When Cd2Au3Ba in No. 62 is calculated with r²SCAN, the elastic shear modulus is 15 GPa and the elastic modulus is 42 GPa.